Computed values

Compound & Symmetry & Case & Theory & Remark & ¹⁷⁷Hf principal hyperfine coupling constant (smallest in magnitude) [MHz] & ¹⁷⁷Hf principal hyperfine coupling constant (middle by magnitude) [MHz] & ¹⁷⁷Hf A-tensor eigenvalue of largest magnitude [MHz] \\
\hline
hafnia (HfO2) & Pca2_1, orthorhombic & Si replacing Hf complexed with Si replacing Hf (SiHf–SiHf), charge +1, spin 1/2, about C1 symmetry, nucleus: Hf with 7 O at 2.09 to 2.26 Å, 3.71 Å from the atom with the most spin & HSE & a lower, rearranged state exists; the electron may be partly the host's own; the isotropic part lacks core polarization & -3.76 & -4.40 & -4.50 \\